Simulation summary

Q: What does RPBE on r2SCAN geometries give for vacancy-mediated rhenium diffusion in vanadium nitride (P-6m2) (substitutional on the V site, paired with a V vacancy, chemical potentials limited by the elemental phases or spontaneous vacancy formation, competing compounds neglected) (remark: the same calculation in r2SCAN missed its lab check; diffusion in real samples may be far faster)?
A: The E_a for diffusion, equilibrium c_v, V-rich is 6.36 eV and the E_a for diffusion, equilibrium c_v, N-rich is 4.42 eV.

Q: What does r²SCAN give for vacancy-mediated antimony diffusion in dinickel silicide (Pnma) (Sb_Ni + V_Ni start, lowest-energy pair with Sb on the Si site, axes b < a < c, rich limits from the elemental phases or spontaneous vacancy formation, competing phases ignored) (remark: this method missed its lab check; an upper bound; diffusion in real samples may be far faster)?
A: The E_a for diffusion, equilibrium c_v, Ni-rich is 1.93 eV and the E_a for diffusion, equilibrium c_v, Si-rich is 1.14 eV.

Task: estimate the PBEsol on r2SCAN geometries result for Ge migration by the vacancy mechanism in Ta2AlC (P63/mmc) (on Al's site, paired with a vacancy of Al) (remark: the same calculation in r2SCAN missed its lab check; diffusion in real samples may be far faster).
Answer: diffusion activation energy at the equilibrium vacancy concentration, bulk Al reference 3.53 eV

Task: estimate the RPBE on r2SCAN geometries result for Sn migration by the vacancy mechanism in WC (P-6m2) (on C's site, paired with a vacancy of C, rich limits set by the pure elements or spontaneous vacancies, ignoring other compounds) (remark: the same calculation in r2SCAN missed its lab check; an upper bound; diffusion in real samples may be far faster).
Answer: E_a for diffusion, equilibrium c_v, W-rich 5.25 eV and E_a for diffusion, equilibrium c_v, C-rich 5.66 eV

Q: What does RPBE on r2SCAN geometries give for Be migration by the vacancy mechanism in ZrN (Fm-3m) (on Zr's site, paired with a vacancy of Zr, rich limits set by the pure elements or spontaneous vacancies, ignoring other compounds) (remark: the same calculation in r2SCAN missed its lab check; diffusion in real samples may be far faster)?
A: The E_a for diffusion, equilibrium c_v, Zr-rich is 4.58 eV and the E_a for diffusion, equilibrium c_v, N-rich is 2.61 eV.

Task: estimate the RPBE on r2SCAN geometries result for vacancy-mediated calcium diffusion in ditungsten carbide (P-31m) (W sublattice, paired with V_W, rich limits at the elemental references or the onset of spontaneous vacancy formation, other compounds not considered) (remark: the same calculation in r2SCAN missed its lab check; diffusion in real samples may be far faster).
Answer: E_a for diffusion, equilibrium c_v, W-rich 4.28 eV and E_a for diffusion, equilibrium c_v, C-rich 4.23 eV

Task: estimate the r²SCAN result for vacancy-mediated gallium diffusion in ditantalum nitride (P-31m) (Ta sublattice, paired with V_Ta, rich limits at the elemental references or the onset of spontaneous vacancy formation, other compounds not considered) (remark: this method missed its lab check; diffusion in real samples may be far faster).
Answer: E_a for diffusion, equilibrium c_v, Ta-rich 5.74 eV and E_a for diffusion, equilibrium c_v, N-rich 4.20 eV

Q: What does optB86b-vdW on r2SCAN geometries give for vacancy-mediated iron diffusion in rhodium aluminide (Pm-3m) (Al sublattice, paired with V_Al, rich limits at the elemental references or the onset of spontaneous vacancy formation, other compounds not considered) (remark: the same calculation in r2SCAN missed its lab check; diffusion in real samples may be far faster)?
A: The E_a for diffusion, equilibrium c_v, Rh-rich is 2.57 eV and the E_a for diffusion, equilibrium c_v, Al-rich is 4.30 eV.